Calculated properties

At the r2SCAN on r2SCAN+rVV10 geometries level, one Kr atom in glassy GeS2 (at one cell's lowest site, centred 2.97 Å from the nearest atom of the undisturbed glass, closest contact Kr to S 3.50 Å) (remark: not checked against measurements; a learned potential made the glass) shows a solution energy (from the free gas, negative if bound) of 0.19 eV.

At the ωB97M-V/SMD//B3LYP-D4 level, the fourth transition state in the aqueous cleavage of the Ti-O bond of TiF3-OSi(OH)3 (a cluster model of a silicate of Ti) by HF2⁻ (3 further explicit waters, etchant at 1 mol/L, a path on which the metal first binds the new group; at this point: Ti-O breaks) shows a Ti-O Wiberg bond order (bond to the leaving group) of 0.04, an intrinsic atomic orbital charge on the central Ti of 1.70 e and an intrinsic atomic orbital charge on the leaving O of -0.90 e.

According to HISS, amorphous indium gallium zinc oxide (In:Ga:Zn = 2:1:3 in atomic ratio) with interstitial oxygen (at a site where it rests at charge 0 as a peroxide ion, with O bonded to Zn at 1.98 Å, Zn at 2.06 Å, Zn at 2.07 Å, and O bonded to Zn at 1.92 Å, In at 2.20 Å) (remark: a learned potential made the glass; not checked against measurements, and a related check on crystals missed; one site in one model) has a transition level below conduction band (0/-2) of 1.16 eV and a transition level above valence band (0/-2) of 1.99 eV.

At the LAK with a full core hole on r2SCAN geometries level, an O atom (neighbours Ga at 1.80 Å (which has 4 O), Ga at 1.92 Å (5 O), In at 2.16 Å (6 O)) in amorphous ternary oxide containing indium and gallium in a mole ratio of 2 to 1 (defect-free, quenched sample 5, 1 eV broadening, energy scale calibrated to ZnO's measured peak) (remark: such values missed their lab check; a learned potential made the glass) shows an onset of the O K-edge absorption (where the cross-section reaches 0.25 Mb) of 532.13 eV, a centroid of the O K-edge absorption (over 528 to 548 eV) of 538.72 eV, a peak energy of the O K-edge absorption (1st of 4 peaks) of 534.3 eV, a peak energy of the O K-edge absorption (2nd of 4 peaks) of 535.7 eV, a peak energy of the O K-edge absorption (3rd of 4 peaks) of 540.2 eV and a peak energy of the O K-edge absorption (4th of 4 peaks) of 546.9 eV.